Calculated properties

Calculations on the planar-constrained layered hexagonal phase of Al0.75Sc0.25N with 2.08% of the cations replaced by Ca and 2.08% of the anions by O (stress-free, one quasi-random Al35Sc12CaN47O cell) with r²SCAN (remark: not checked against measurements) yield an a-axis lattice parameter of 3.410 Å and a c-axis lattice parameter of 4.274 Å.
Calculations on perovskite BaZrO3 with 1 Al for Zr and 1 Nb for Zr in 8 formula units (lowest arrangement found, stress-free, space group Pm-3m, pseudocubic axes a ≤ b ≤ c) with GGA-PBEsol (remark: not checked against measurements; its symmetry isn't settled) yield a cell length a of 4.133 Å, a lattice parameter b of 4.133 Å, a c-axis lattice constant of 4.133 Å, a cell volume per formula unit of 70.60 Å^3 and an average M–X–M angle between connected octahedra of 180.0 °.
With r²SCAN, we obtain for ZnS in the flat-layer P6_3/mmc-type hexagonal structure (planarity imposed), 4.17% of cation sites occupied by Cd (stress-free, one quasi-random Zn46Cd2S48 cell) (remark: not checked against measurements) an a-axis lattice parameter of 3.952 Å and a c-axis lattice parameter of 5.965 Å.
Calculations on Ruddlesden-Popper Sr4Ti3O10 with 1 La_Sr + 1 Na_Sr in a supercell of 2 formula units (lowest arrangement found, stress-free, space group P1, the ideal Ruddlesden-Popper cell's axes a ≤ b) with r2SCAN+rVV10 (remark: not checked against measurements; the Ruddlesden-Popper cell can't hold tilts that may lower it) yield a cell length a of 3.874 Å, a lattice parameter b of 3.875 Å, a c-axis lattice constant of 28.146 Å, a cell volume per formula unit of 211.25 Å^3, an average M–X–M angle between connected octahedra of 170.4 ° and a maximum deviation from 90° of the angles between lattice vectors of 0.1 °.
With r²SCAN, we obtain for ZnO in the flat-layer P6_3/mmc-type hexagonal structure (planarity imposed), 25% of cation sites occupied by Ca (clamped to the wurtzite phase's (0001) plane at +2% biaxial strain, one quasi-random Zn36Ca12O48 cell) (remark: not checked against measurements) an a-axis lattice parameter of 3.446 Å and a c-axis lattice parameter of 4.752 Å.
Calculations on planar-constrained hexagonal h-AlN with 4.17% of the cations replaced by Be and 4.17% by Si (stress-free, one quasi-random Al44Be2Si2N48 cell) with GGA-PBEsol (remark: not checked against measurements) yield an a-axis lattice parameter of 3.276 Å and a c-axis lattice parameter of 4.152 Å.
With r2SCAN+rVV10, we obtain for zinc blende Al0.75Sc0.25N co-doped with 8.33% Ca and 8.33% Ti on the cation sites (stress-free, one quasi-random Al28Sc12Ti4Ca4N48 cell) (remark: not checked against measurements) an a-axis lattice parameter of 4.578 Å.
Calculations on zinc blende AlN with Be on 25% of the cation sites and Ti on 25% of the cation sites (stress-free, one quasi-random Al24Be12Ti12N48 cell) with r²SCAN (remark: not checked against measurements) yield an a-axis lattice parameter of 4.346 Å.
Calculations on Y,P-codoped polar orthorhombic HfO2 (Pca2₁) with 3.12% Y and 3.12% P on the cation sites (stress-free, one quasi-random Hf30YPO64 cell) with LDA (remark: not checked against measurements) yield an a-axis lattice parameter of 5.193 Å, a lattice constant b of 4.984 Å and a c-axis lattice parameter of 5.018 Å.
Calculations on planar-constrained hexagonal h-AlN with 16.7% of the cations replaced by Mg and 16.7% by Si (clamped to the wurtzite phase's (0001) plane at +2% biaxial strain, one quasi-random Al32Mg8Si8N48 cell) with LDA (remark: not checked against measurements) yield an a-axis lattice parameter of 3.162 Å and a c-axis lattice parameter of 4.268 Å.
With LDA, we obtain for Zn/Ta-substituted SrZrO3 in the perovskite structure (1 Zr-site Zn and 2 Zr-site Ta per 8 f.u.) (lowest arrangement found, stress-free, space group P-1, pseudocubic axes a ≤ b ≤ c) (remark: not checked against measurements) a cell length a of 4.011 Å, a lattice parameter b of 4.018 Å, a c-axis lattice constant of 4.027 Å, a cell volume per formula unit of 64.90 Å^3, an average M–X–M angle between connected octahedra of 156.4 ° and a maximum deviation from 90° of the angles between lattice vectors of 0.4 °.
Calculations on rock salt AlN with P on 2.08% of the anion sites (stress-free, Al48PN47 cell) with LDA (remark: not checked against measurements) yield an a-axis lattice parameter of 4.038 Å.
With RPBE, we obtain for LiRh3 (space group Imm2) an a-axis length of 2.6949 Å, a lattice parameter b of 8.7137 Å and a c-axis lattice parameter of 4.7216 Å.
With r2SCAN+rVV10, we obtain for TiO2 (anatase, 16 f.u.) with Ti partially replaced by 1 Pb and 2 Ta (lowest arrangement found, stress-free, space group P1, the ideal anatase cell's axes a ≤ b) (remark: not checked against measurements) a cell length a of 3.791 Å, a lattice parameter b of 3.800 Å, a c-axis lattice constant of 10.131 Å, a cell volume per formula unit of 36.49 Å^3 and a maximum deviation from 90° of the angles between lattice vectors of 0.3 °.
Calculations on AlN in the layered hexagonal phase constrained flat, with anion-site O at 6.25% and compensating cation vacancies at 2.08% of cation sites (clamped to the wurtzite phase's (0001) plane at +3% biaxial strain, Al47N45O3 cell) with r2SCAN+rVV10 (remark: not checked against measurements) yield an a-axis lattice parameter of 3.197 Å and a c-axis lattice parameter of 4.236 Å.
With r2SCAN+rVV10, we obtain for layered hexagonal (held flat) AlN with Mg on 8.33% of the cation sites and Si on 8.33% of the cation sites (clamped to the wurtzite phase's (0001) plane at -1% biaxial strain, one quasi-random Al40Mg4Si4N48 cell) (remark: not checked against measurements) an a-axis lattice parameter of 3.078 Å and a c-axis lattice parameter of 4.475 Å.